Simulation summary

| crystal | symmetry | case | functional | remark | result |
|---|---|---|---|---|---|
| InGaZnO4 | P2/m, no. 10 | Se substituting for O, with its cations ordered, on the O site with 2 Ga + 2 Zn neighbours at a mean 2.03 Å, net spin 1 μB at charge +3 and 0 μB at charge +2, in a metastable form at charge +3 | HISS | one charge is never the lowest (negative U) | configuration-coordinate difference ΔQ between the q = +3 and q = +2 equilibrium geometries 5.26 amu^½ Å; maximum atomic displacement between charge states +3 and +2 0.30 Å |
| Al(CH3)ClF(ads) on Al3Ti(110) with Al termination | - | - | detailed balance with unit sticking on rev-vdW-DF2 | this method missed its lab check on binding energies | log10(k_des/s⁻¹) at 200 °C -1.1; log10(k_des/s⁻¹) at 300 °C 2.1; log10(k_des/s⁻¹) at 400 °C 4.3 |
| tBuNH2 adsorbed on amorphous HfO2 with 6.7 OH per nm² | - | coverage 0.84 per nm², intact | r2SCAN+rVV10 | one small patch, and a learned potential made the glass | shortest N_ads–Hf_surf bond distance 2.44 Å; largest adsorption-induced change in C-N bond length 0.021 Å |
| the gas-phase reaction CH3 → CH2 + H | - | - | a collision-limit estimate on r2SCAN-D4//PBE0-D3(BJ) | not checked against measurements | log10(k∞,max/s⁻¹) at 200 °C -33.4; log10(k∞,max/s⁻¹) at 300 °C -24.6; log10(k∞,max/s⁻¹) at 400 °C -18.5 |
| amorphous In-Ga-Zn oxide (In:Ga:Zn = 4:1:1) | - | O atom (neighbours In at 2.15 Å (which has 5 O), In at 2.18 Å (5 O), Zn at 2.20 Å (5 O), In at 2.34 Å (6 O); 6.32 Å from the defect) at an O vacancy holding one H (charge 0; as H on metal; the missing O was bonded to 3 In and 1 Zn; nearest metals Zn at 1.6 Å, In at 2.1 Å, In at 2.2 Å, In at 3.6 Å and In at 3.6 Å) | LAK on r2SCAN geometries | a learned potential made the glass; this form is never the stable one in HSE06 | s-projected atomic spin population (PAW sphere) 0.006 electrons; p-orbital spin population in the atom's PAW sphere 0.089 electrons |
| Ni(cyclo[CCHCHCHCH])(NO) adsorbed on Ni/Si-terminated NiSi(111) | - | - | optB88-vdW//rev-vdW-DF2 | the same calculation in rev-vdW-DF2 missed its lab check; some starts fell apart, so it may be short-lived | ΔEf (vs. Ni(s), CH4(g), NH3(g), H2O(g), H2(g)) 6.80 eV |
| gaseous SiHFI | - | name: fluoroiodosilyl radical | ωB97M-V//ωB97X-D3(BJ) | - | AIE 7.65 eV |
| V_O defect in the interface region of a-HfO2 on a-InGaZnO4 | - | 0.0 Å into the amorphous HfO2 from interface 1, at a site bonded to 2 Hf + 1 In + 1 Zn | DFT-HSE06 | one site in one model; one charge is only metastable; includes a wider rearrangement of the stack; not converged with the cell's size; a lower structure may be missing; this method missed its lab check | defect level (+2/0) above EV of a-HfO2 3.15 eV; trap depth below the conduction band of amorphous HfO2, +2/0 transition 2.41 eV |
| diffusion of the Rh self-interstitial in bulk RhAl | - | - | RPBE | the same calculation in r2SCAN missed its lab check | E_mig 0.48 eV |
| Lu-doped wurtzite Al0.75Sc0.25N with Lu on 12.5% of cation sites | - | stress-free, one quasi-random Al30Sc12Lu6N48 cell, single domain | DFT (LDA) | the same calculation in r2SCAN+rVV10 missed its lab check | piezoelectric strain coefficient d33 36.0 pm/V; piezoelectric strain coefficient d31 -13.0 pm/V; piezoelectric strain coefficient d15 -2.5 pm/V; effective thin-film piezoelectric constant d33,f, clamped in plane, along c 16.22 pm/V |
| amorphous In-Ga mixed oxide with a molar In-to-Ga ratio of 3:1 | - | O atom (bonded to 3 In; to 4 In without the defect; 3.24 Å from the defect) at an O vacancy holding one H (charge -1; as H on metal; the missing O was bonded to 3 In and 1 Ga; nearest metals Ga at 1.3 Å, In at 1.7 Å, In at 2.6 Å, In at 2.6 Å and In at 3.7 Å) | DFT-r2SCAN | such values missed their lab check; a learned potential made the glass; metals trap two of the electrons, and in HSE06 such forms are almost never as stable as charge +1 | C_Q (e²qQ/h) of ¹⁷O 5.42 MHz; η (EFG) 0.63 |
| amorphous In-Ga mixed oxide with a molar In-to-Ga ratio of 1:5 | - | O atom (bonded to 2 In and 2 Ga; to 1 In and 2 Ga without the defect; 3.98 Å from the defect) at an O vacancy holding two H (charge +2; as one H on metal and a hydroxyl; the missing O was bonded to 3 Ga; nearest metals Ga at 2.0 Å, Ga at 2.2 Å, Ga at 2.6 Å, Ga at 3.2 Å and Ga at 3.4 Å) | LAK on r2SCAN geometries | such values missed their lab check; a learned potential made the glass; the sign means little, as η is near 1 | C_Q (e²qQ/h) of ¹⁷O -1.93 MHz |
| zinc-blende InP | F-43m | interstitial W, with the pure elements as reservoirs | r2SCAN+rVV10 with HSE06 band edges | a lower state may be missing; not checked against measurements | E_form (EF at midgap) 4.91 eV; most stable charge state with the Fermi level at midgap 2 e |
| V(100) substrate with a pseudomorphic Pt coating | - | - | RPBE | the same calculation in r2SCAN+rVV10 missed its lab check on wetting; the slab's magnetism may be an artefact | energy change per atom on transferring metal from its unstrained bulk to monolayer 1 (negative when it wets) -1.50 eV; ΔE per atom for adding monolayer 2 from unstrained bulk metal 0.24 eV; ΔE per atom for adding monolayer 3 from unstrained bulk metal 0.18 eV; areal energy cost of depositing the first monolayer from the bulk metal (negative if favorable) -2.63 J/m²; first-layer binding energy per atom with respect to isolated gas-phase atoms (positive if bound) 6.33 eV; ΔE_bury per atom (first ML beneath one substrate layer) 0.67 eV |
| elementary step MoOCl4* + SiH3* → MoOCl3* + SiH3Cl* on Si-terminated Mo3Si(110) | - | - | harmonic transition-state theory on optB88-vdW//rev-vdW-DF2 | the same calculation in rev-vdW-DF2 missed its lab check on barriers; further bonds break past the saddle | lg(kf/s⁻¹) at 200 °C, site-normalised, unit coverages 7.1; lg(kf/s⁻¹) at 300 °C, site-normalised, unit coverages 8.2; lg(kf/s⁻¹) at 400 °C, site-normalised, unit coverages 9.0; 300 °C reverse rate constant per site at unit coverages, log10(k/s⁻¹) 4.0 |
| wurtzite GaN | P63mc | Ca on Ga's site, in its lowest form at each charge | DFT-HSE06 | not checked against measurements | ΔEf (q = 0) at a hydrostatic volume change ΔV/V0 = -1.5% 213 meV; ΔEf (q = 0) at a hydrostatic volume change ΔV/V0 = +1.5% -210 meV; ΔE_form (-2% biaxial strain, (001) plane, q = 0) 458 meV; ΔE_form (+2% biaxial strain, (001) plane, q = 0) -500 meV; formation energy at -1% strain under [100] uniaxial stress relative to the unstrained crystal, charge state 0, energetically most favourable orientation 75 meV; formation energy at +1% strain under [100] uniaxial stress relative to the unstrained crystal, charge state 0, energetically most favourable orientation -89 meV |